{"compound": "bare Ru(0001) slab", "system": "reaction Ru(chd)(CO)3 → Ru(chd)(CO)2* + CO* (Ru(chd)(CO)3 = tricarbonyl(1,3-cyclohexadiene)ruthenium) at a full inhibitor layer of bis(dimethylamino)dimethylsilane (bound by SiMe2(NMe2)2 → SiC6H17N2* + ½ H2; 1.9 per nm²), A = 1.57 nm² per cell", "method": "r2SCAN+rVV10", "remark": "not checked against measurements; the inhibitors move aside, over an unknown barrier; the top may be a constrained point on the way into the layer", "saddle-point energy relative to the isolated reactants [eV]": 0.35, "change in transition-state energy due to the inhibitor (inhibited − uninhibited, most favorable site on each) [eV]": 4.42}
{"compound": "W(110) (clean surface)", "system": "surface W atom (bonded to 10 W, and to Hf of the adsorbate; 0.1 Å below the adsorbate-free surface's top heavy atom) beside intact adsorbed Hf(OMe)4, adsorbed at an areal density of 0.88/nm²", "method": "r2SCAN+rVV10", "shortest W–W bond length [Å]": 2.62, "length of the longest tungsten–tungsten bond [Å]": 3.32, "distance from surface W to the bonded Hf atom of the adsorbate [Å]": 2.76}
{"compound": "o-HfO₂", "space_group": "#29", "system": "diffusion of interstitial palladium, path: the lowest for long-range travel along one line, charge 0", "method": "DFT (PBEsol)", "remark": "not checked against measurements", "lowest principal component of the activation elastic dipole tensor, transition state minus the orientation average of the ground state (positive if the crystal expands) [eV]": -4.2, "middle eigenvalue of ΔP = P_saddle − ⟨P_ground state⟩, with ⟨ ⟩ the average over orientations (positive for lattice expansion) [eV]": 4.5, "max. principal value of the migration dipole tensor, transition state minus orientational average of the ground state (> 0 for expansion) [eV]": 12.3}
{"compound": "wurtzite AlN", "system": "aluminum monovacancy (VAl), charge -2, spin 1/2, about Cs symmetry, nucleus: Al with 4 N at 1.87 to 1.90 Å, 1.87 Å from the atom with the most spin, mean of 2 alike", "method": "DD-PBE0 on HSE06 geometries", "²⁷Al nuclear quadrupole coupling constant (NQCC) [MHz]": 3.85, "spin-up minus spin-down electron count in the atom's Voronoi cell [electrons]": 0.000}
{"compound": "amorphous SiO₂ surface with 4.1 OH groups per nm²", "system": "band of the antisymmetric Si-O stretch of O bonded to two Si (the higher in wavenumber of 2 such; one mode per cell) at the reacting site after the step O-H* + O-SiMe2(NMe2)* → (O)2SiMe2* + HNMe2 (earlier: SiMe2(NMe2)2 binds at O-H and loses NMe2 as HNMe2), in-plane cell area of 1.5 nm²", "method": "rev-vdW-DF2", "remark": "not checked against measurements; one small patch, and a learned potential made the glass; the product may have lower forms", "IR intensity per cell with the field normal to the surface [km/mol]": 370}
{"compound": "NiAl", "space_group": "#221", "system": "V_Ni–F complex, F at a site neighboring 2 Al", "method": "DFT (r2SCAN)", "remark": "rough, from a coarse k-mesh", "trace of the relaxation volume tensor [Å^3]": 2.9}
{"compound": "amorphous indium gallium zinc oxide with an atomic ratio of In:Ga:Zn = 5:1:6", "system": "In atom (neighbours O at 2.08, 2.12, 2.13, 2.15 and 2.17 Å; nearest metal Zn at 3.02 Å; 4.37 Å from the defect) at an O vacancy holding one H (charge 0; as H on metal; the missing O was bonded to 2 In and 2 Zn; nearest metals In at 1.8 Å, In at 2.0 Å, In at 2.5 Å, Zn at 2.5 Å and Zn at 2.8 Å)", "method": "HSE06 on r2SCAN geometries", "remark": "not checked against measurements; a learned potential made the glass; it may ionize in a larger cell; this method's Ga and In couplings were 30 to 70% too small in two measured radicals; the isotropic part lacks core polarization; this form is never the stable one in HSE06", "isotropic hyperfine constant A_iso of ¹¹⁵In [MHz]": 56.4, "weakest principal hyperfine coupling to the indium-115 nucleus [MHz]": 52.9, "¹¹⁵In HFCC (intermediate-magnitude principal component) [MHz]": 53.2, "principal hyperfine parameter Aii of ¹¹⁵In (largest in magnitude) [MHz]": 63.1}
{"compound": "an O vacancy in amorphous In-Ga-Zn oxide (In:Ga:Zn = 2:1:3)", "method": "HSE06 + transition-state theory with r2SCAN prefactors", "remark": "a learned potential made the glass; not checked against measurements", "standard deviation over samples of the activation energy of the defect's diffusivity at charge +2, 100 to 400 °C [eV]": 0.27}
{"compound": "Si(100)-(2×1) with the dangling bond of each dimer atom saturated by H", "system": "gain peak (mostly the antisymmetric deformation of CH3 bonded to Si) in the infrared difference spectrum (after less before, reacting groups only, field normal to the surface, 20 cm-1 line width) of the step Si-H* + SiMe3(NMe2) → Si-SiMe3* + HNMe2, in-plane cell area of 1.2 nm²", "method": "r2SCAN+rVV10", "remark": "the product may have lower forms", "harmonic vibrational wavenumber ν̃ [cm^-1]": 1439}
{"compound": "low-density a-InGaZnO₄ (ρ = 4.75 g/cm³)", "system": "In atom (bonded to 6 O; 3.55 Å from the defect) at an O vacancy holding two H (charge 0; as two H on metals; the missing O was bonded to 1 In, 1 Ga and 1 Zn; nearest metals Ga at 2.0 Å, Zn at 2.2 Å, In at 2.2 Å, Ga at 3.0 Å and Zn at 3.7 Å)", "method": "HSE06 on r2SCAN geometries", "remark": "such values missed their lab check, which had only other elements; a learned potential made the glass", "C_Q(¹¹⁵In) [MHz]": -197}
{"compound": "Ga₂O₃ (amorphous)", "system": "O atom (bonded to 3 Ga at 1.85 to 1.98 Å) (the higher in coupling of 2 such), non-defective cell, melt-quench realization 3", "method": "HSE06 on r2SCAN geometries", "remark": "such values missed their lab check; a learned potential made the glass", "¹⁷O quadrupolar coupling constant C_Q [MHz]": 4.02}
{"compound": "Ta(CH3)4Cl adsorbed on Al-terminated Al3Ta(110)", "method": "RPBE//rev-vdW-DF2", "remark": "the same calculation in rev-vdW-DF2 missed its lab check", "formation energy (reference phases: Ta(s), CH₄(g), HCl(g), H₂(g)) [eV]": 3.29}
{"compound": "Sn(NMe2)4 adsorbed on bare Si0.5Ge0.5(100), with buckled dimers (p(2×2))", "system": "coverage 0.82 per nm², intact", "method": "r2SCAN+rVV10", "remark": "this method missed its lab check; one random arrangement of the alloy; at best metastable, as a reacted form is lower in r2SCAN+rVV10", "E_slab+ads − E_slab − E_ads,free [eV]": -1.95}
{"compound": "GeH₄ on an amorphous Al₂O₃ film surface with [OH] = 7.2 nm⁻²", "system": "adsorbed as the whole molecule, 0.90 per square nanometre", "method": "r2SCAN+rVV10", "remark": "one small patch, and a learned potential made the glass; the surface is metastable, as it has a lower form", "shortest nonbonded Ge···O distance between adsorbate Ge and surface O [Å]": 3.10, "maximum change in Ge–H bond length upon adsorption [Å]": 0.017}
{"compound": "Cl-atom loss on electron ionization of gaseous SF₂Cl (products: SF₂⁺ + Cl + 2 e⁻)", "method": "ωB97M-V//ωB97X-D3(BJ)", "remark": "not checked against measurements", "0 K thermochemical limit for the reaction [eV]": 11.05}
{"compound": "gaseous MnO2Cl", "system": "name: chlorodioxomanganese", "method": "ωB97M-V//ωB97X-D3(BJ)", "remark": "a ground state's spin is unsure", "ground-state spin multiplicity (2S + 1)": 3}
{"compound": "Si at the Rh/TaN coincidence phase boundary, (111) plane of Rh against the Ta-terminated (0001) plane of WC-type TaN", "system": "most compressed Rh site substituted (one solute per 1.00 nm²), 16:13 commensurate cells, misorientation 13.9°, TaN strains 1.5% and 1.5%", "method": "DFT (r2SCAN)", "remark": "not checked against measurements; an idealized interface, with no sites tried inside the TaN", "E_seg vs. substitutional solute in bulk Rh (E_seg < 0: segregation favored) [eV]": 0.03}
{"compound": "single gas-phase pair of neutral Mn and Ag atoms", "system": "lowest electronic state found, unrestricted calculation", "method": "scalar-relativistic r2SCAN", "2M_S at R = 1.2 Å": 2, "2M_S at R = 1.3 Å": 4, "2M_S at R = 1.4 Å": 4, "2M_S at R = 1.5 Å": 6, "2M_S at R = 1.6 Å": 6, "2M_S at R = 1.8 Å": 6}
{"compound": "amorphous In-Ga-Zn oxide (In:Ga:Zn = 1:4:1)", "system": "O atom (bonded to 1 In and 2 Ga; 2.63 Å from the defect) at interstitial H (charge -1; as a hydroxyl; nearest metals Ga at 2.4 Å, Ga at 2.5 Å, Ga at 2.9 Å, In at 3.1 Å and Ga at 3.3 Å)", "method": "DFT (r2SCAN)", "remark": "not checked against measurements; a learned potential made the glass; metals trap two of the electrons, and in HSE06 such forms are almost never as stable as charge +1; without the cell's charged background, about 0.2 eV higher per unit of positive charge; with the core hole its sign may differ", "initial-state ΔBE(O 1s) vs. the O mean in the defect-free film [eV]": -0.32, "initial-state O 1s core-level binding energy shift relative to the same atom in the defect-free structure [eV]": -0.32}
{"compound": "Sn solute at the Σ9(221)[11̄0] STGB in bcc Mo", "system": "0.89 nm² per solute atom", "method": "DFT (r2SCAN)", "remark": "this method missed its lab check", "E_seg,min (from a bulk Mo substitutional site, negative if bound) [eV]": -1.15}
{"compound": "missing oxygen atom in amorphous In-Ga-Zn oxide with In, Ga and Zn in the atomic ratio 3:1:2", "method": "DFT (r2SCAN)", "remark": "a learned potential made the glass; not checked against measurements; the RPA puts such levels lower in energy; some of its traps are shallow in r2SCAN, and may ionise in a larger cell", "σ over samples of E(+2/0), each charge state at its most stable site [eV]": 0.18}
{"compound": "an adlayer of Cp on Si-terminated TiSi(210) (axes b < c < a)", "system": "0.97 nm² cell", "method": "optB88-vdW//rev-vdW-DF2", "remark": "not checked against measurements; the surface itself rearranges", "mean reaction energy per adsorbate for forming the adlayer from CH₄(g) and H₂(g), at 2.1 nm⁻² [eV]": 4.59, "mean reaction energy per adsorbate for forming the adlayer from CH₄(g) and H₂(g), at 3.1 nm⁻² [eV]": 4.83, "mean reaction energy per adsorbate for forming the adlayer from CH₄(g) and H₂(g), at 4.1 nm⁻² [eV]": 5.06}